DFT results

SCAN run on (11-20) CdZnNBr surface (space group #160), 3.5 Å film finished: CBM depth below vacuum = 4.1 eV
r2SCAN meta-GGA run on (11-20) Cd5S4Se surface (space group #160), 4.2 Å film finished: CBM depth below vacuum = 3.7 eV
HSE06@PBE run on (100) Ga4AlP5 surface (space group #44), 7.8 Å film (remark: doubtful: the k-points may have missed a band edge, or a crossing of bands) finished: CBM depth below vacuum = 3.9 eV
rev-vdW-DF2 run on In2SeS (space group #6), atomically thin sheet, 1 layer finished: CBM depth below vacuum = 4.7 eV